Computed values

Q: What does r2SCAN+rVV10 give for (C4H6O2N2)(C2H2O4)·2H2O [P-1]?
A: The hole mass (at 22° from [1−11]) is 7.5 m_e and the hole mass (at 13° from a) is 18 m_e.

Task: estimate the r²SCAN result for Sr2CePuO6 [P2_1/c].
Answer: hole mass (at 16° from c) 7.6 m_e, hole mass (along b) 27 m_e and hole mass (at 16° from the normal to the bc plane) 39 m_e

Task: estimate the r²SCAN result for Ca2Mg(BO3)2 [R-3m].
Answer: hole mass (in the ab plane) 0.88 m_e and hole mass (along c) 5.7 m_e

Q: What does r²SCAN give for Cs2RbHg2F7 [I4/mmm]?
A: The hole mass (in the ab plane) is 1.1 m_e.

Q: What does r2SCAN+rVV10 give for C5H5CoN5O3 [P-1]?
A: The hole mass (along b) is 2.9 m_e.

Q: What does r2SCAN+U give for Mn2O(BO3) [P2_1/c]?
A: The hole mass (at 17° from a) is 3.8 m_e and the hole mass (at 17° from the normal to the ab plane) is 7.8 m_e.

Task: estimate the r2SCAN+rVV10 result for scandium(III) telluride (Sc2Te3) [P-31c].
Answer: hole mass (in the ab plane) 0.23 m_e and hole mass (along c) 0.51 m_e

Q: What does r2SCAN+rVV10 give for AlI2Cl [Cm]?
A: The hole mass (along b) is 0.38 m_e, the hole mass (at 21° from [10−1]) is 5.8 m_e and the hole mass (at 25° from the normal to the bc plane) is 11 m_e.

Q: What does r²SCAN give for neodymium heptatantalate (NdTa7O19) [P-6c2]?
A: The hole mass (in the ab plane) is 13 m_e and the hole mass (along c) is 7.4 m_e.

Task: estimate the r2SCAN+rVV10 result for CsHg3Br7 [C2/m].
Answer: hole mass (along b) 1.6 m_e, hole mass (at 7° from [10−1]) 1.8 m_e and hole mass (at 24° from [101]) 8.8 m_e

Q: What does r2SCAN+rVV10 give for Ba3PN [P63/mmc]?
A: The hole mass (in the ab plane) is 0.62 m_e and the hole mass (along c) is 0.23 m_e.

Q: What does r²SCAN give for FrRbSO4 [P3m1]?
A: The hole mass (in the ab plane) is 11 m_e and the hole mass (along c) is 4.7 m_e.

Q: What does r²SCAN give for Tl2BaRuF8 [P2/m]?
A: The hole mass (along b) is 4.0 m_e.

Q: What does r2SCAN+rVV10 give for C12H8CuN8NiO4 [C2/c]?
A: The hole mass (at 12° from c) is 11 m_e.

Q: What does r²SCAN give for Ba5MnN5 [C2/m]?
A: The hole mass (at 9° from [10−1]) is 3.2 m_e, the hole mass (at 3° from [101]) is 6.1 m_e and the hole mass (along b) is 11 m_e.

Task: estimate the r²SCAN result for CaCeGeO5 [C2/c].
Answer: hole mass (at 4° from c) 0.95 m_e, hole mass (along b) 13 m_e and hole mass (at 4° from the normal to the bc plane) 19 m_e

Q: What does r²SCAN give for wurtzite-derived Mg2SbN3 [Cmc2_1]?
A: The hole mass (along c) is 0.43 m_e, the hole mass (along b) is 4.2 m_e and the hole mass (along a) is 5.3 m_e.

Task: estimate the r²SCAN result for Bi2BrF5 [Immm].
Answer: hole mass (along b) 4.7 m_e, hole mass (along c) 8.2 m_e and hole mass (along a) 9.6 m_e

Q: What does r2SCAN+U+rVV10 give for NiSiF6·6H2O [R-3]?
A: The hole mass (in the ab plane) is 10 m_e and the hole mass (along c) is 16 m_e.

Task: estimate the r²SCAN result for BeZnSn2As4 [I-4].
Answer: hole mass (in the ab plane) 0.30 m_e and hole mass (along c) 0.37 m_e

Task: estimate the r2SCAN+rVV10 result for C13H9N5O5Zn [C2/c].
Answer: hole mass (at 26° from the normal to the ab plane) 5.6 m_e, hole mass (at 5° from [10−1]) 7.8 m_e and hole mass (along b) 13 m_e

Q: What does r²SCAN give for Bi2O2(SeO4) [Ccce]?
A: The hole mass (along a) is 1.6 m_e, the hole mass (along c) is 2.5 m_e and the hole mass (along b) is 2.8 m_e.

Q: What does r2SCAN+rVV10 give for ordered Rb1.5Na0.5Te [Ibam]?
A: The hole mass (along c) is 3.2 m_e, the hole mass (along a) is 6.5 m_e and the hole mass (along b) is 36 m_e.

Task: estimate the r2SCAN+rVV10 result for NpBr4F [I4/m].
Answer: hole mass (in the ab plane) 3.7 m_e and hole mass (along c) 2.7 m_e

Q: What does r²SCAN give for NaH4F5 [I4_1/a]?
A: The hole mass (in the ab plane) is 40 m_e and the hole mass (along c) is 4.4 m_e.

Q: What does r²SCAN give for CsK2F3 [P-3m1]?
A: The hole mass (in the ab plane) is 16 m_e and the hole mass (along c) is 13 m_e.

Task: estimate the r2SCAN+rVV10 result for C5H6AgN3O2 [Fdd2].
Answer: hole mass (along c) 4.6 m_e and hole mass (along a) 7.2 m_e

Q: What does r2SCAN+rVV10 give for CsKHgBr4 [P2_1/m]?
A: The hole mass (along b) is 0.42 m_e, the hole mass (at 8° from c) is 22 m_e and the hole mass (at 8° from the normal to the bc plane) is 46 m_e.

Q: What does r2SCAN+rVV10 give for C13H11BrO2 [P2_1]?
A: The hole mass (along b) is 4.0 m_e, the hole mass (at 4° from c) is 11 m_e and the hole mass (at 4° from the normal to the bc plane) is 23 m_e.

Q: What does r2SCAN+rVV10 give for TlInP2S6 [P-1]?
A: The hole mass (at 21° from the normal to the ac plane) is 0.68 m_e, the hole mass (at 3° from [1−11]) is 1.3 m_e and the hole mass (at 30° from a) is 4.8 m_e.

Q: What does r2SCAN+U give for potassium nickel phosphate (KNiPO4) [Pna2_1]?
A: The hole mass (along c) is 7.1 m_e, the hole mass (along b) is 12 m_e and the hole mass (along a) is 19 m_e.

Task: estimate the r²SCAN result for silver hexaselenohypodiphosphate (Ag2PSe3) [P2_12_12_1].
Answer: hole mass (along a) 0.93 m_e, hole mass (along c) 3.0 m_e and hole mass (along b) 4.5 m_e